AlMoV<sub>2</sub> (#71) | HSE (remark: doubtful: it relaxed to a cell whose proportions differ from the given one's by over 8%) | density of states N(E) averaged over approximately E<sub>F</sub> ± 0.4 eV: 0.712 states/eV per atom
AuPdSn (Imm2) | HSE (remark: doubtful: it relaxed to a cell whose proportions differ from the given one's by over 8%) | density of states N(E) averaged over approximately E<sub>F</sub> ± 0.4 eV: 0.327 states/eV per atom | Γ-point frequency of the computational cell's topmost phonon branch: 182.2 cm⁻¹
NiCo<sub>2</sub>Y<sub>3</sub> (#123) | GGA-PBEsol | density of states N(E) averaged over approximately E<sub>F</sub> ± 0.4 eV: 0.635 states/eV per atom | spin polarization near E<sub>F</sub>: -5.43 % | maximum local spin moment: 0.686 Bohr magnetons
Fe2SiGe (P4/mmm) | HSE | density of states N(E) averaged over approximately E<sub>F</sub> ± 0.4 eV: 0.089 states/eV per atom | Γ-point frequency of the computational cell's topmost phonon branch: 373.2 cm⁻¹ | formation energy referenced to the Pm-3m phases of FeSi and FeGe: 43.82 meV atom⁻¹
Sn<sub>3</sub>TeSe<sub>8</sub> (#166), +2.25% shear strain between [11-20] and [0001] | vdW-DF-cx | density of states N(E) averaged over approximately E<sub>F</sub> ± 0.4 eV: 0.272 states/eV per atom | energy difference ΔE with respect to the unstrained lattice: 0.094 meV atom⁻¹ | shear stress: 0.255 GPa
YbPtSb (F-43m) | rMS-RPBEl | density of states N(E) averaged over approximately E<sub>F</sub> ± 0.4 eV: 0.654 states/eV per atom
NiCo<sub>2</sub>RuSi<sub>8</sub> (#123), +3% biaxial strain in the (001) plane | HSE | density of states N(E) averaged over approximately E<sub>F</sub> ± 0.4 eV: 0.301 states/eV per atom
Sn4Se3S3 (P2/m) | r2SCAN-L | density of states N(E) averaged over approximately E<sub>F</sub> ± 0.4 eV: 0.393 states/eV per atom
Sn<sub>8</sub>PtZn<sub>3</sub> (#221) | GGA-PBEsol (remark: doubtful) | density of states N(E) averaged over approximately E<sub>F</sub> ± 0.4 eV: 0.495 states/eV per atom
ZrHf<sub>2</sub>Te<sub>4</sub>SSe (#8) | HSE06+D3(BJ) | density of states N(E) averaged over approximately E<sub>F</sub> ± 0.4 eV: 0.155 states/eV per atom | formation energy referenced to the Cm phases of Hf<sub>2</sub>ZrS<sub>5</sub>Se and Hf<sub>2</sub>ZrTe<sub>5</sub>Se: 11.90 meV atom⁻¹
V3Mn2Co (P4/mmm) | MS-B86bl | density of states N(E) averaged over approximately E<sub>F</sub> ± 0.4 eV: 0.580 states/eV per atom | spin polarization near E<sub>F</sub>: 43.62 % | maximum local spin moment: 1.300 Bohr magnetons
IrRu<sub>5</sub>CrTi (#38) | DFT-LDA | density of states N(E) averaged over approximately E<sub>F</sub> ± 0.4 eV: 1.051 states/eV per atom
Ti6Nb4CoPd (I4/mmm), +1.5% biaxial strain in the (110) plane | r²SCAN | density of states N(E) averaged over approximately E<sub>F</sub> ± 0.4 eV: 1.246 states/eV per atom | avg. in-plane stress (+ = tension): 1.049 GPa
CrV<sub>7</sub> (#115) | LDA (VWN) | density of states N(E) averaged over approximately E<sub>F</sub> ± 0.4 eV: 1.353 states/eV per atom
BiLa<sub>4</sub>SbO<sub>4</sub> (#65) | r²SCAN | density of states N(E) averaged over approximately E<sub>F</sub> ± 0.4 eV: 0.169 states/eV per atom | Γ-point frequency of the computational cell's topmost phonon branch: 526.9 cm⁻¹ | formation energy referenced to the I4/mmm phases of La<sub>2</sub>BiO<sub>2</sub> and La<sub>2</sub>SbO<sub>2</sub>: 0.454 meV atom⁻¹
Ga<sub>6</sub>AgCuSc<sub>4</sub> (#42) | HSE | density of states N(E) averaged over approximately E<sub>F</sub> ± 0.4 eV: 0.424 states/eV per atom
CuAuTiHf (#99) | GGA-PBEsol (remark: doubtful: it relaxed to a cell whose proportions differ from the given one's by over 8%) | density of states N(E) averaged over approximately E<sub>F</sub> ± 0.4 eV: 0.553 states/eV per atom
CaMgFe4O6 (C2/m) | DFT-LDA | density of states N(E) averaged over approximately E<sub>F</sub> ± 0.4 eV: 0.538 states/eV per atom | spin polarization near E<sub>F</sub>: -88.77 % | maximum local spin moment: 3.376 Bohr magnetons
La2Au4Zn3Cd (C222) | OFR2 | density of states N(E) averaged over approximately E<sub>F</sub> ± 0.4 eV: 0.544 states/eV per atom
Al<sub>6</sub>InMgBa<sub>2</sub> (#21) | vdW-DF3-opt2 | density of states N(E) averaged over approximately E<sub>F</sub> ± 0.4 eV: 0.293 states/eV per atom
Zr<sub>3</sub>Ge<sub>3</sub>Ta<sub>2</sub>C<sub>2</sub> (#69) | OFR2 | density of states N(E) averaged over approximately E<sub>F</sub> ± 0.4 eV: 0.730 states/eV per atom
Cr<sub>3</sub>TiN<sub>4</sub> (#221) | r²SCAN (remark: not the ground state) | density of states N(E) averaged over approximately E<sub>F</sub> ± 0.4 eV: 0.193 states/eV per atom | spin polarization near E<sub>F</sub>: -20.59 %
TaNbV3 (Cm) | vdW-DF-cx | density of states N(E) averaged over approximately E<sub>F</sub> ± 0.4 eV: 1.488 states/eV per atom
RuNb<sub>4</sub> (#166) | DFT-LDA | density of states N(E) averaged over approximately E<sub>F</sub> ± 0.4 eV: 0.655 states/eV per atom